1. electron-induced loss of a singly charged oxygen cation from gas-phase TaOI leaving neutral TaI and 2 free electrons: PBE0-D3(BJ)//ωB97X-D3(BJ) (remark: not checked against measurements; a ground state's spin is unsure) thermodynamic threshold energy at 0 K 21.95 eV
2. amorphous indium zinc oxide with an atomic In:Zn ratio of 1:3, Zn atom (bonded to 5 O; to 3 O without the defect; 3.73 Å from the defect) at an O vacancy holding one H (charge -1; as H on metal; the missing O was bonded to 1 In and 3 Zn; nearest metals Zn at 1.9 Å, Zn at 2.0 Å, Zn at 2.1 Å, In at 2.1 Å and Zn at 3.0 Å): LAK on r²SCAN geometries (remark: such values missed their lab check; a learned potential made the glass; it may ionize in a larger cell; metals trap two of the electrons, and in HSE06 such forms are almost never as stable as charge +1) QCC C_Q for Zn-67 16.7 MHz
3. amorphous Al2O3 surface with an OH density of 7.2 nm⁻², reaction O-H* + Ti(NMe2)4 → O-Ti(NMe2)3* + HNMe2 (Ti(NMe2)4 = tetrakis(dimethylamido)titanium), 1.11 nm² cell: r²SCAN+rVV10 (remark: this method missed its lab check on barriers; one patch of a glass that a learned potential made; other bonds change too; the slab has a lower form) transition-state energy relative to the adsorbed state 0.34 eV, ΔE‡ relative to the separated reactants -1.27 eV
4. gas-phase dissociative electron attachment e⁻ + InMe2(CF3) → InMe(CF3) + CH3⁻: ωB97M-V//ωB97X-D3(BJ) (remark: not checked against measurements) thermodynamic threshold energy at 0 K 2.70 eV